compound, system, method, remark, result
amorphous SiO2 with 4.1 OH per nm², "etch step (*O)2SiF2 + PF5(g) → (*O)SiF3 + *OPF4 (PF5 breaking the Si-O back bond; once the site has reacted with 1 HF), at the Si that starts bonded to F at 1.57, F at 1.58, O at 1.59 and O at 1.61 Å, whose 1.59 Å bond breaks, 1.45 nm² cell", transition-state theory on rev-vdW-DF2//r²SCAN+rVV10, "r2SCAN+rVV10 missed its lab check on barriers; one patch of a glass that a learned potential made; one site of one small amorphous model; the surface is metastable, as it has a lower form", "log10 of the rate of crossing the barrier in s⁻¹ (from the gas at 1 Torr, per free site, 25 °C) -14.5; log10 of the rate of crossing the barrier in s⁻¹ (from the gas at 1 Torr, per free site, 250 °C) -8.4; log10 of the rate of crossing the barrier in s⁻¹ (from the gas at 1 Torr, per free site, 600 °C) -4.9; log10 of the rate constant of crossing the barrier in s⁻¹ (from the adsorbed state, 25 °C) -9.9; log10 of the rate constant of crossing the barrier in s⁻¹ (from the adsorbed state, 250 °C) -1.1; log10 of the rate constant of crossing the barrier in s⁻¹ (from the adsorbed state, 600 °C) 3.6"
clean Si(001)-2x1 with its in-plane lattice constant changed by +1.5%, "reaction SiH2Cl2(g) → SiHCl2* + H* (dissociative adsorption) at the two atoms of one dimer (bare Si and bare Si), cell cross-section 2.44 nm² parallel to the surface", transition-state theory on RPBE//r²SCAN+rVV10, r2SCAN+rVV10 missed its lab check on barriers, "log10 of the rate of crossing the barrier in s⁻¹ (from the gas at 1 Torr, per free site, 400 °C) -1.6; log10 of the rate of crossing the barrier in s⁻¹ (from the gas at 1 Torr, per free site, 600 °C) -0.9; log10 of the rate of crossing the barrier in s⁻¹ (from the gas at 1 Torr, per free site, 800 °C) -0.4; log10 of the rate of crossing the barrier in s⁻¹ (from the gas at 1 Torr, per free site, 1000 °C) 0.0"